1. bond scission in WCl₆* giving WCl₅* + Cl* on Si-terminated tetragonal WSi₂(112) after adsorption of an additional 14.5 Si atoms nm⁻², cell cross-section 1.24 nm^2: rev-vdW-DF2 (remark: this method puts whole depositions too far uphill; the layer rearranges into a lower form than its reference; an adsorbed state may be short-lived; the surface itself rearranges; the search may have missed a lower arrangement of the layer) ΔrE for separately adsorbed species -1.64 eV
2. 2×1-reconstructed Ge(001), otherwise H-terminated, reaction C3H7* → H* + C3H6(g) (β-hydride elimination; the group's β H atom goes to the Ge atom that bore the alkyl) at the two atoms of one dimer (Ge-C3H7 and Ge-H), periodic surface cell, 2.56 nm²: HSE06-D3(BJ)//r2SCAN+rVV10 with a CCSD(T) cluster correction (remark: not checked against measurements) overall reaction energy, products separated 1.49 eV, pre-desorption reaction energy (to adsorbed products) 1.18 eV, desorption energy E_des (gaseous product) 0.30 eV
3. bare Al(111), reaction SiH3* → SiH2* + H* (further dissociation; following SiH4 → SiH3* + H*; the grafted Si is bonded to one Al of the surface), 1.10 nm² cell: rev-vdW-DF2//r2SCAN+rVV10 (remark: not checked against measurements) best-site reaction energy to the product, among the sites sampled 0.49 eV
4. reaction H2O* + O* → 2 OH* on Si-terminated Mo3Si(110) precovered with 11.8 O per nm², cell cross-section 1.35 nm^2: r2SCAN+rVV10//rev-vdW-DF2 (remark: not checked against measurements; the surface itself rearranges; an adsorbed state may be short-lived; the layer has a lower arrangement that the search missed) ΔrE for separately adsorbed species -0.93 eV
5. conversion of Hf(N(CH₃)₂)* + H* to Hf* + HN(CH₃)₂* over HfN(100) (Hf/N-terminated): optB88-vdW//rev-vdW-DF2 (remark: this method puts whole depositions too far uphill) ΔrE for separately adsorbed species 1.45 eV
6. *Si₃H₈ decomposition to *SiH₃SiH₂ + *SiH₃ over the Si-terminated (10-12) facet of NbSi₂ already covered by 5.2 I adatoms per nm², cell cross-section 1.53 nm^2: r2SCAN+rVV10//rev-vdW-DF2 (remark: not checked against measurements; an adsorbed state may be short-lived; the layer rearranges into a higher form than its reference, and a lower one may exist) ΔrE for separately adsorbed species -1.03 eV
7. reaction MoH2Cp2* + H* → MoHCp2* + H2* on Si-terminated Mo5Si3(110): r2SCAN+rVV10//rev-vdW-DF2 (remark: this method puts whole depositions too far uphill) ΔrE for separately adsorbed species 0.26 eV
8. α-cristobalite SiO₂(101) at a hydroxyl coverage of 4.9 nm⁻² (one OH per silanol Si), reaction O-Si(OEt)3* + OH → O-Si(OEt)2(OCHMe)* + H2O (hydrogen abstraction by a radical; following O-H* + Si(OEt)4 → O-Si(OEt)3* + EtOH; the grafted Si is bonded to one O of the surface), slab area 1.63 nm² per cell: rev-vdW-DF2//r2SCAN+rVV10 (remark: not checked against measurements) reaction energy from separated reactants to separated products -1.04 eV, ΔE_rxn from separated reactants to products still adsorbed on the surface -1.72 eV, desorption energy of the gaseous byproduct 0.68 eV